Crystal & Space group & measured & Functional & Remark & Result \\
\hline
CsYF4 & Cmcm, no. 63 & - & r²SCAN & - & volume 22 Å^3/atom \\
MnFe2O4 & Pmma, no. 51 & MnFe2O4 (spinel, Fd-3m): saturation moment per atom = 0.643 μB (powder, 4.2 K, at 10 kOe, quenched from 1300 C, slight excess oxygen) & r²SCAN & the magnetic order is undecided & total magnetic moment per atom 0.6 Bohr magnetons per atom \\
K5Fe2P4 & C2, no. 5 & - & r²SCAN & - & calculated smallest direct gap 0.33 eV \\
TaBeB & Pnma & - & GGA-PBE & - & modulus of rigidity (G) 176.9 GPa; Young's modulus of elasticity 423 GPa \\